Relaxed structures from a DFT study of the L12 Al3Sc(111) / one sheet of h-BN / L12 Al3Sc(111) junction

They can include metastable forms and reference structures, such as a clean host or a free molecule. Learned potentials proposed many of the starting structures, and made any amorphous part.

The stack (90 Al, 16 B, 16 N and 30 Sc atoms), relaxed in r2SCAN+rVV10 under constraints:
152
Lattice="9.9985 0 0 -4.9992 8.6589 0 0 0 40" pbc="T T F"
Al 1.666 0 6.5
Sc 6.666 0 6.5
Al -0.833 1.443 6.5
Al 4.166 1.443 6.5
Sc 1.666 2.886 6.5
Al 6.666 2.886 6.5
Al -0.833 4.329 6.5
Al 4.166 4.329 6.5
Sc -3.333 5.773 6.5
Al 1.666 5.773 6.5
Al -0.833 7.216 6.5
Al 4.166 7.216 6.5
Sc 3.333 0 8.856
Al 8.332 0 8.856
Al 0.833 1.443 8.856
Al 5.832 1.443 8.856
Sc -1.666 2.886 8.856
Al 3.333 2.886 8.856
Al 0.833 4.329 8.856
Al 5.832 4.329 8.856
Al -1.666 5.773 8.856
Sc 3.333 5.773 8.856
Al -4.166 7.216 8.856
Al 0.833 7.216 8.856
Sc 0 0 11.234
Al 4.995 0 11.223
Al 2.502 1.439 11.223
Al 7.501 1.448 11.223
Al -0.005 2.887 11.223
Sc 4.999 2.887 11.233
Al -2.497 4.325 11.223
Al 2.502 4.335 11.223
Sc 0.001 5.773 11.233
Al 4.994 5.773 11.223
Al -2.497 7.22 11.223
Al 2.503 7.211 11.224
Al 1.643 0 13.62
Sc 6.665 0.002 13.559
Al -0.821 1.422 13.618
Al 4.178 1.464 13.618
Sc 1.666 2.887 13.56
Al 6.642 2.887 13.618
Al 4.177 4.311 13.619
Al -0.821 4.35 13.618
Sc -3.332 5.774 13.559
Al 1.646 5.773 13.621
Al -0.821 7.196 13.617
Al 4.177 7.234 13.621
Sc -1.664 2.884 15.915
Sc 3.335 5.77 15.932
Sc -1.664 8.657 15.917
Al 3.366 2.883 16.048
Al 5.819 4.3 16.046
Al 0.819 7.187 16.045
Al 3.366 8.658 16.05
Al 0.821 1.417 16.062
Al 5.819 1.468 16.062
Al 0.818 4.354 16.052
Al -1.634 5.771 16.058
Al -4.179 7.242 16.053
N 3.338 5.77 19.531
N 4.589 3.605 19.647
B 2.087 5.047 19.609
B 4.59 5.047 19.6
N 0.839 5.77 19.646
N 5.839 5.769 19.648
B 0.839 7.212 19.643
B 3.34 7.216 19.612
N 2.088 7.935 19.644
B -0.413 0.717 19.749
B 4.589 0.72 19.691
B 7.088 0.719 19.678
N 3.339 1.44 19.708
N 5.838 1.44 19.676
N 8.337 1.44 19.712
B -1.661 2.884 19.709
B 0.839 2.886 19.741
B 3.339 2.883 19.676
B 5.838 2.883 19.664
N -0.411 3.605 19.701
N 2.089 3.605 19.674
N 7.088 3.605 19.672
B -2.909 5.049 19.666
B -0.411 5.048 19.675
N -1.661 5.77 19.679
B -4.161 7.213 19.685
B -1.661 7.212 19.696
N -2.91 7.934 19.721
N -0.411 7.935 19.684
N 4.588 7.935 19.683
B 2.091 0.718 19.761
N 0.839 1.441 19.828
Al 8.327 0.05 23.295
Al 3.329 0.105 23.301
Al 5.782 1.521 23.29
Al 3.329 2.938 23.296
Al -1.671 2.993 23.303
Al 0.783 4.409 23.298
Al -1.671 5.823 23.286
Al 3.327 5.875 23.285
Al 5.781 7.293 23.298
Sc 0.813 1.521 23.415
Sc 5.812 4.408 23.43
Sc 0.813 7.294 23.432
Al -0.029 0.058 25.726
Al 4.969 0.096 25.73
Al 2.502 1.519 25.725
Al 4.969 2.942 25.728
Al -0.029 2.981 25.727
Al -2.495 4.405 25.728
Al -0.03 5.828 25.728
Al 4.969 5.87 25.728
Al 2.506 7.292 25.726
Sc 7.48 1.518 25.787
Sc 2.482 4.405 25.787
Sc -2.517 7.29 25.787
Al 1.645 0.081 28.122
Al 6.645 0.071 28.123
Al -0.846 1.519 28.122
Sc 4.147 1.519 28.113
Al 1.646 2.957 28.123
Al 6.645 2.967 28.123
Sc -0.851 4.405 28.113
Al 4.153 4.405 28.123
Al -3.353 5.844 28.123
Al 1.646 5.853 28.123
Al -0.847 7.291 28.123
Sc 4.148 7.292 28.112
Al 3.315 0.076 30.49
Al 8.314 0.076 30.49
Sc 0.815 1.519 30.49
Al 5.815 1.519 30.49
Al -1.684 2.962 30.49
Al 3.315 2.962 30.49
Al 0.815 4.406 30.49
Sc 5.815 4.406 30.49
Al -1.684 5.849 30.49
Al 3.315 5.849 30.49
Al -4.184 7.292 30.49
Sc 0.815 7.292 30.49
Al -0.018 0.076 32.845
Al 4.981 0.076 32.845
Al 2.482 1.519 32.845
Sc 7.481 1.519 32.845
Al -0.018 2.962 32.845
Al 4.981 2.962 32.845
Al -2.517 4.406 32.845
Sc 2.482 4.406 32.845
Al -0.018 5.849 32.845
Al 4.981 5.849 32.845
Sc -2.517 7.292 32.845
Al 2.482 7.292 32.845

The stack (90 Al, 16 B, 16 N and 30 Sc atoms), relaxed in r2SCAN+rVV10 under constraints:
152
Lattice="9.9985 0 0 -4.9992 8.6589 0 0 0 40" pbc="T T F"
Al 1.666 0 6.5
Sc 6.666 0 6.5
Al -0.833 1.443 6.5
Al 4.166 1.443 6.5
Sc 1.666 2.886 6.5
Al 6.666 2.886 6.5
Al -0.833 4.329 6.5
Al 4.166 4.329 6.5
Sc -3.333 5.773 6.5
Al 1.666 5.773 6.5
Al -0.833 7.216 6.5
Al 4.166 7.216 6.5
Sc 3.333 0 8.856
Al 8.332 0 8.856
Al 0.833 1.443 8.856
Al 5.832 1.443 8.856
Sc -1.666 2.886 8.856
Al 3.333 2.886 8.856
Al 0.833 4.329 8.856
Al 5.832 4.329 8.856
Al -1.666 5.773 8.856
Sc 3.333 5.773 8.856
Al -4.166 7.216 8.856
Al 0.833 7.216 8.856
Sc 0 0 11.233
Al 4.994 0 11.223
Al 2.502 1.439 11.223
Al 7.502 1.448 11.223
Al -0.005 2.887 11.223
Sc 4.999 2.886 11.233
Al -2.497 4.325 11.223
Al 2.502 4.335 11.223
Sc 0 5.773 11.234
Al 4.994 5.773 11.223
Al -2.497 7.22 11.223
Al 2.503 7.211 11.224
Al 1.643 0 13.619
Sc 6.665 0.001 13.559
Al -0.822 1.423 13.618
Al 4.178 1.464 13.619
Sc 1.666 2.887 13.558
Al 6.643 2.886 13.619
Al -0.822 4.349 13.619
Al 4.177 4.31 13.618
Sc -3.333 5.774 13.561
Al 1.644 5.773 13.621
Al -0.821 7.195 13.619
Al 4.177 7.235 13.619
Sc 8.331 2.885 15.919
Sc 3.337 5.769 15.925
Sc -1.665 8.656 15.917
Al 5.818 4.298 16.048
Al 0.819 4.354 16.05
Al 3.365 8.657 16.047
Al 0.821 1.414 16.053
Al 5.819 1.464 16.062
Al 3.362 2.883 16.052
Al -1.632 5.77 16.057
Al -4.182 7.244 16.054
Al 0.818 7.19 16.054
B 6.344 2.617 19.647
N 5.095 3.341 19.643
N 7.596 3.338 19.605
B -2.403 4.783 19.632
B 2.592 4.781 19.633
B 5.094 4.783 19.588
N 3.841 5.506 19.561
N 6.344 5.504 19.617
B 3.844 6.95 19.628
B 0.094 0.451 19.686
B 2.594 0.454 19.723
B 7.593 0.453 19.696
N 1.343 1.176 19.716
N 3.844 1.174 19.711
N 6.344 1.175 19.707
N 8.844 1.174 19.682
B -1.153 2.617 19.66
B 1.345 2.619 19.685
B 3.845 2.617 19.669
N 0.095 3.34 19.673
N 2.595 3.338 19.657
B 0.094 4.783 19.687
N -1.156 5.504 19.689
N 1.345 5.503 19.693
B -3.654 6.947 19.653
B -1.156 6.945 19.745
B 1.348 6.945 19.735
N -2.404 7.67 19.706
N 2.595 7.67 19.687
N 5.095 7.668 19.653
B 5.095 0.454 19.756
N 0.097 7.667 19.823
Al 2.819 0.249 23.306
Al 7.82 0.193 23.304
Al 5.273 1.667 23.302
Al 2.819 3.084 23.289
Al 7.816 3.135 23.296
Al 0.273 4.55 23.308
Al -2.18 5.966 23.298
Al 2.821 6.018 23.3
Al 5.272 7.437 23.292
Sc 0.305 1.664 23.434
Sc 5.304 4.55 23.437
Sc 0.302 7.439 23.422
Al 4.46 0.238 25.733
Al 9.459 0.199 25.733
Al 1.995 1.662 25.733
Al -0.539 3.126 25.735
Al 4.46 3.085 25.733
Al 6.995 4.549 25.732
Al -0.538 5.974 25.731
Al 4.459 6.013 25.733
Al 1.993 7.435 25.731
Sc 6.972 1.662 25.793
Sc 1.973 4.547 25.793
Sc -3.028 7.434 25.792
Al 1.136 0.224 28.129
Al 6.135 0.214 28.129
Sc 3.638 1.662 28.119
Al 8.643 1.662 28.129
Al 1.136 3.101 28.13
Al 6.135 3.11 28.129
Sc -1.361 4.549 28.118
Al 3.643 4.548 28.129
Al 1.135 5.997 28.128
Al 6.136 5.988 28.129
Al -1.356 7.435 28.129
Sc 3.638 7.435 28.118
Al 2.805 0.219 30.496
Al 7.804 0.219 30.496
Sc 0.305 1.662 30.496
Al 5.305 1.662 30.496
Al 2.805 3.105 30.496
Al 7.804 3.105 30.496
Al 0.305 4.548 30.496
Sc 5.305 4.548 30.496
Al -2.194 5.992 30.496
Al 2.805 5.992 30.496
Sc 0.305 7.435 30.496
Al 5.305 7.435 30.496
Al 4.471 0.219 32.852
Al 9.471 0.219 32.852
Al 1.972 1.662 32.852
Sc 6.971 1.662 32.852
Al -0.528 3.105 32.852
Al 4.471 3.105 32.852
Sc 1.972 4.548 32.852
Al 6.971 4.548 32.852
Al -0.528 5.992 32.852
Al 4.471 5.992 32.852
Sc -3.027 7.435 32.852
Al 1.972 7.435 32.852

The stack (90 Al, 16 B, 16 N and 30 Sc atoms), relaxed in r2SCAN+rVV10 under constraints:
152
Lattice="9.9985 0 0 -4.9992 8.6589 0 0 0 40" pbc="T T F"
Al 1.666 0 6.5
Sc 6.666 0 6.5
Al -0.833 1.443 6.5
Al 4.166 1.443 6.5
Sc 1.666 2.886 6.5
Al 6.666 2.886 6.5
Al -0.833 4.329 6.5
Al 4.166 4.329 6.5
Sc -3.333 5.773 6.5
Al 1.666 5.773 6.5
Al -0.833 7.216 6.5
Al 4.166 7.216 6.5
Sc 3.333 0 8.856
Al 8.332 0 8.856
Al 0.833 1.443 8.856
Al 5.832 1.443 8.856
Sc -1.666 2.886 8.856
Al 3.333 2.886 8.856
Al 0.833 4.329 8.856
Al 5.832 4.329 8.856
Al -1.666 5.773 8.856
Sc 3.333 5.773 8.856
Al -4.166 7.216 8.856
Al 0.833 7.216 8.856
Sc 0 0 11.233
Al 4.994 0 11.222
Al 2.502 1.439 11.223
Al 7.501 1.448 11.222
Al -0.005 2.887 11.222
Sc 4.999 2.887 11.233
Al -2.497 4.325 11.223
Al 2.502 4.335 11.223
Sc 0 5.772 11.234
Al 4.994 5.773 11.223
Al -2.497 7.221 11.223
Al 2.503 7.211 11.224
Al 1.644 0 13.618
Sc 6.665 0.002 13.559
Al -0.821 1.422 13.617
Al 4.178 1.464 13.618
Sc 1.666 2.887 13.559
Al 6.642 2.887 13.619
Al 4.177 4.311 13.62
Al -0.821 4.351 13.62
Sc -3.332 5.774 13.559
Al 1.646 5.773 13.62
Al -0.821 7.195 13.618
Al 4.177 7.234 13.621
Sc -1.664 2.885 15.913
Sc 3.335 5.771 15.932
Sc -1.664 8.657 15.917
Al 8.365 0 16.047
Al 3.367 2.884 16.044
Al -4.179 7.242 16.05
Al 0.819 7.187 16.045
Al 0.82 1.416 16.058
Al 5.82 1.468 16.062
Al 5.821 4.301 16.051
Al 0.818 4.355 16.052
Al -1.636 5.77 16.06
N 3.36 5.785 19.524
B 3.36 2.897 19.647
N 2.111 3.619 19.645
B 2.108 5.063 19.606
B 4.612 5.062 19.62
B 3.36 7.231 19.592
N 2.11 7.95 19.627
N 4.61 7.95 19.642
B -0.387 0.733 19.679
B 2.109 0.734 19.672
B 4.611 0.734 19.676
B 7.108 0.733 19.68
N 0.861 1.456 19.678
N 3.36 1.454 19.662
N 5.86 1.456 19.689
N 8.36 1.453 19.719
B -1.639 2.898 19.743
B 0.86 2.898 19.686
B 5.86 2.899 19.701
N -0.389 3.619 19.729
N 4.609 3.619 19.672
N 7.11 3.619 19.729
B -2.89 5.063 19.743
B -0.387 5.063 19.737
N 0.86 5.784 19.664
N 5.86 5.784 19.676
B -4.139 7.228 19.664
B -1.639 7.23 19.72
B 0.861 7.227 19.656
N -0.389 7.95 19.682
N -2.889 7.95 19.679
N -1.638 5.787 19.795
Al 3.467 0.451 23.306
Al 1.014 1.863 23.294
Al 6.011 1.917 23.297
Al -1.532 3.335 23.306
Al 1.014 4.807 23.3
Al 6.012 4.752 23.297
Al 3.469 6.22 23.293
Al 1.015 7.639 23.302
Al -3.985 7.693 23.305
Sc 8.497 0.451 23.435
Sc 3.499 3.337 23.436
Sc -1.502 6.219 23.426
Al 0.19 0.447 25.734
Al 2.655 1.87 25.734
Al 7.654 1.91 25.736
Al 5.19 3.333 25.734
Al -2.344 4.758 25.733
Al 2.654 4.798 25.734
Al 0.188 6.22 25.732
Al 2.654 7.642 25.732
Al -2.344 7.682 25.734
Sc 5.167 0.447 25.794
Sc 0.168 3.332 25.793
Sc 5.166 6.219 25.793
Sc 1.833 0.447 28.119
Al 6.838 0.447 28.13
Al -0.669 1.886 28.13
Al 4.33 1.895 28.13
Al 1.838 3.333 28.13
Sc 6.832 3.334 28.119
Al -0.669 4.781 28.129
Al 4.33 4.772 28.13
Al -3.161 6.22 28.13
Sc 1.833 6.22 28.118
Al -0.669 7.658 28.129
Al 4.33 7.667 28.129
Al 3.5 0.447 30.497
Sc 8.499 0.447 30.497
Al 1 1.89 30.497
Al 5.999 1.89 30.497
Al -1.499 3.333 30.497
Sc 3.5 3.333 30.497
Al 1 4.777 30.497
Al 5.999 4.777 30.497
Sc -1.499 6.22 30.497
Al 3.5 6.22 30.497
Al -3.999 7.663 30.497
Al 1 7.663 30.497
Al 0.167 0.447 32.852
Sc 5.166 0.447 32.852
Al 2.667 1.89 32.852
Al 7.666 1.89 32.852
Sc 0.167 3.333 32.852
Al 5.166 3.333 32.852
Al -2.333 4.777 32.852
Al 2.667 4.777 32.852
Al 0.167 6.22 32.852
Sc 5.166 6.22 32.852
Al -2.333 7.663 32.852
Al 2.667 7.663 32.852

One of the parted halves (45 Al, 16 B, 16 N and 15 Sc atoms), relaxed in r2SCAN+rVV10 with the first 24 atoms held:
92
Lattice="9.9985 0 0 -4.9992 8.6589 0 0 0 40" pbc="T T F"
Al 1.666 0 6.5
Sc 6.666 0 6.5
Al -0.833 1.443 6.5
Al 4.166 1.443 6.5
Sc 1.666 2.886 6.5
Al 6.666 2.886 6.5
Al -0.833 4.329 6.5
Al 4.166 4.329 6.5
Sc -3.333 5.773 6.5
Al 1.666 5.773 6.5
Al -0.833 7.216 6.5
Al 4.166 7.216 6.5
Sc 3.333 0 8.856
Al 8.332 0 8.856
Al 0.833 1.443 8.856
Al 5.832 1.443 8.856
Sc -1.666 2.886 8.856
Al 3.333 2.886 8.856
Al 0.833 4.329 8.856
Al 5.832 4.329 8.856
Al -1.666 5.773 8.856
Sc 3.333 5.773 8.856
Al -4.166 7.216 8.856
Al 0.833 7.216 8.856
Sc 0 0 11.234
Al 4.995 0 11.222
Al 2.502 1.439 11.223
Al 7.502 1.448 11.223
Al -0.005 2.886 11.223
Sc 5 2.886 11.234
Al -2.497 4.324 11.224
Al 2.502 4.334 11.223
Sc 0 5.772 11.234
Al 4.995 5.773 11.223
Al -2.497 7.22 11.223
Al 2.502 7.211 11.223
Al 1.642 0 13.619
Sc 6.665 0 13.559
Al -0.822 1.424 13.619
Al 4.179 1.464 13.619
Sc 1.667 2.887 13.559
Al 6.644 2.886 13.621
Al -0.822 4.348 13.621
Al 4.179 4.308 13.618
Sc -3.333 5.774 13.56
Al 1.643 5.772 13.619
Al -0.821 7.194 13.618
Al 4.178 7.236 13.62
Sc -1.665 2.884 15.925
Sc 3.335 5.769 15.914
Sc -1.664 8.656 15.912
Al 0.821 1.413 16.052
Al 5.818 1.467 16.055
Al 3.364 2.883 16.061
Al 5.818 4.3 16.052
Al 0.82 4.354 16.054
Al -1.634 5.77 16.053
Al -4.179 7.24 16.065
Al 0.82 7.188 16.061
Al 3.365 8.655 16.051
N -1.7 2.959 19.624
B 0.799 0.073 19.746
B 5.799 0.072 19.742
B 8.298 0.073 19.73
N -0.451 0.794 19.731
N 7.048 0.794 19.722
B -0.448 2.236 19.684
B 2.049 2.238 19.745
B 4.549 2.238 19.742
B 7.046 2.236 19.68
N 0.8 2.959 19.723
N 5.798 2.959 19.722
B -1.7 4.405 19.675
B 0.799 4.403 19.726
B 5.798 4.402 19.718
N -2.951 5.124 19.71
N -0.451 5.124 19.723
N 4.548 5.124 19.746
B -2.951 6.567 19.735
B -0.45 6.567 19.739
N -1.7 7.289 19.747
B 3.299 0.073 19.758
N 2.049 0.794 19.757
N 4.548 0.794 19.753
N 3.299 2.959 19.759
B 3.299 4.401 19.751
N 2.049 5.124 19.753
B 2.048 6.567 19.754
B 4.549 6.568 19.751
N -4.2 7.289 19.758
N 0.799 7.289 19.76
N 3.299 7.288 19.757

One of the parted halves (45 Al and 15 Sc atoms), relaxed in r2SCAN+rVV10 with the first 24 atoms held:
60
Lattice="9.9985 0 0 -4.9992 8.6589 0 0 0 40" pbc="T T F"
Al 2.805 0.219 30.496
Al 7.804 0.219 30.496
Sc 0.305 1.662 30.496
Al 5.305 1.662 30.496
Al 2.805 3.105 30.496
Al 7.804 3.105 30.496
Al 0.305 4.548 30.496
Sc 5.305 4.548 30.496
Al -2.194 5.992 30.496
Al 2.805 5.992 30.496
Sc 0.305 7.435 30.496
Al 5.305 7.435 30.496
Al 4.471 0.219 32.852
Al 9.471 0.219 32.852
Al 1.972 1.662 32.852
Sc 6.971 1.662 32.852
Al -0.528 3.105 32.852
Al 4.471 3.105 32.852
Sc 1.972 4.548 32.852
Al 6.971 4.548 32.852
Al -0.528 5.992 32.852
Al 4.471 5.992 32.852
Sc -3.027 7.435 32.852
Al 1.972 7.435 32.852
Al 2.818 0.247 23.289
Al 7.818 0.196 23.286
Al 5.274 1.665 23.289
Al 2.819 3.082 23.287
Al 7.817 3.133 23.29
Al 0.275 4.551 23.289
Al -2.181 5.968 23.286
Al 2.818 6.019 23.29
Al 5.274 7.437 23.29
Sc 0.304 1.665 23.446
Sc 5.303 4.551 23.446
Sc 0.304 7.438 23.446
Al 4.459 0.241 25.734
Al 9.458 0.198 25.732
Al 1.996 1.662 25.733
Al -0.54 3.127 25.734
Al 4.459 3.084 25.733
Al 6.996 4.549 25.732
Al -0.54 5.971 25.733
Al 4.459 6.013 25.734
Al 1.996 7.435 25.733
Sc 6.971 1.661 25.79
Sc 1.972 4.548 25.79
Sc -3.027 7.434 25.79
Al 1.136 0.224 28.128
Al 6.136 0.215 28.129
Sc 3.638 1.663 28.117
Al 8.642 1.662 28.129
Al 1.136 3.101 28.129
Al 6.135 3.11 28.128
Sc -1.361 4.549 28.117
Al 3.643 4.548 28.129
Al 1.136 5.996 28.129
Al 6.136 5.988 28.129
Al -1.356 7.435 28.129
Sc 3.638 7.435 28.117
